TaNb4CN4 (P3m1)
functional: DFT-HSE06
computed band gap: 0.00 eV

Pt4Sn (I4/m)
functional: TM
ΔEf: -0.29 eV per atom

Ga4PN3 (Pm-3m)
functional: r2SCAN+SOC
density of states within about 0.4 eV of the Fermi energy: 0.276 states/eV per atom

ZrSn2S4Se2 (P3m1), under uniaxial strain of +3% in the [11-20] direction
functional: rVV10
energy difference ΔE with respect to the unstrained lattice: 6.309 meV atom⁻¹
uniaxial stress σ (positive in tension): 2.683 GPa

TiW2 (I4/mmm)
functional: DFT-r2SCAN
computed band gap: 0.00 eV

Ga4Al3NAs6 (R3m)
functional: PET-MAD-S 1.6 (machine-learned potential)
ΔEf: -0.43 eV per atom

BaGd2O3 (P-3m1)
functional: r2SCAN-L
remark: not the ground state
density of states within about 0.2 eV of the Fermi energy: 0.613 states/eV per atom
spin polarization around the Fermi energy: -47.21 %
largest on-site spin moment: 6.633 Bohr magnetons

Sr2MgZr3N6 (C2/m)
functional: DFT-PBEsol
volume per atom: 13.5 Å³/atom

Na2ThP2 (P-3m1), +4.5% uniaxial strain along [0001], other dimensions held
functional: DFT-r2SCAN
remark: without LO-TO splitting
highest Γ-point phonon frequency: 263 cm⁻¹

Sr2SeH2 (I4/mmm)
functional: DFT-HSE06
lowest zone-center optical phonon frequency (negative if imaginary): 95.52 cm⁻¹

CsRbAuF6 (Cm)
functional: r2SCAN+SOC
remark: doubtful: the average over energy may be far from the value at the Fermi level itself, and can even change the other way
density of states within about 0.2 eV of the Fermi energy: 0.601 states/eV per atom

Fe4Ir (I4/m)
functional: GAM
volume per atom: 12.8 Å³/atom

CuAlSTe (I2_12_12_1)
functional: DFT-PBEsol
compression modulus: 70 GPa

TiW2Co (Imm2)
functional: MACE-MPA-0 (machine-learned potential)
G_Hill: 64.15 GPa
polycrystalline Young's modulus (Hill): 175.7 GPa
Poisson's ratio (Hill): 0.369
longitudinal sound velocity vl (polycrystalline): 4.795 km s⁻¹
S-wave velocity of the polycrystalline material: 2.181 km s⁻¹
elastic Debye temperature θD: 299.5 K

MgPt5 (Cmmm), under uniaxial strain of +1.5% in the [100] direction
functional: DFT (LDA)
density of states within about 0.2 eV of the Fermi energy: 0.806 states/eV per atom

Zn2SeSF2 (P1)
functional: DFT-PBEsol
maximum phonon frequency at Γ (simulation cell): 502.2 cm⁻¹
enthalpy of mixing ΔH_mix from the C2 end members ZnSeF and ZnSF: 3.779 meV atom⁻¹

ScNaS2 (R-3m), on the lattice of ScInS2
functional: r2SCAN0
computed band gap: 3.61 eV

Ga4AsSb3 (Pmm2), with the lattice vectors of In4AsSb3
functional: DFT-PBEsol
lowest zone-center optical phonon frequency (negative if imaginary): 54.89 cm⁻¹

Ca2SeF2 (P-3m1)
functional: DFT-r2SCAN
relative permittivity εr (electronic contribution, averaged over directions): 3.407
n_avg (long-wavelength limit, mean over directions): 1.846
optical birefringence (extraordinary minus ordinary): -0.104

Li6BiSb (P4/mmm), superlattice with a 1 + 1 repeat
functional: GW (G0W0@PBEsol)
computed band gap: 0.97 eV

LiBS2 (I-42d)
functional: rev-vdW-DF2
volume per atom: 14.7 Å³/atom

Ag2CoBr4 (I-42m)
functional: DFT-PBEsol
S-wave velocity of the polycrystalline material: 0.962 km s⁻¹
elastic Debye temperature θD: 104.9 K

WMo2STe3Se2 (Cm), -3% biaxial strain in the (001) plane
functional: BEEF-vdW
computed band gap: 0.91 eV

RbNa2Sc3Se6 (Cm)
functional: PET-OMat-S (machine-learned potential)
compression modulus: 40 GPa

Pt5AlSn (P4/mmm)
functional: DFT-PBEsol
ΔEf: -0.54 eV per atom

TiVGe (I4/mmm)
functional: DFT-r2SCAN
lattice parameter a: 3.593 Å
lattice constant c: 13.91 Å
theoretical density: 6.338 g cm⁻³
mean distance to the closest neighbouring atom: 2.581 Å

H2CdO2 (Cm)
functional: DFT-PBEsol
relative permittivity εr (electronic contribution, averaged over directions): 3.650
n_avg (long-wavelength limit, mean over directions): 1.911
measured: H2CdO2 (P-3m1): refractive index 1.802 (at 589 nm, middle principal value)

Ca4Pd4MgZn (C2/m)
functional: DFT-PBEsol
compression modulus: 65 GPa

Ti2TaNbN4 (P3m1)
functional: DFT-PBEsol
computed band gap: 0.00 eV

CaGeO3 (R-3)
functional: DFT-PBEsol
ΔEf: -2.35 eV per atom
measured: CaGeO3 (triclinic, P-1): formation enthalpy -1285.3 kJ/mol (298 K)

Ca5SSe4 (Immm)
functional: PET-OMat-S (machine-learned potential)
compression modulus: 47 GPa

Zr3Pd4Bi3As (I222)
functional: PET-OMAD-S (machine-learned potential)
ΔEf: -0.55 eV per atom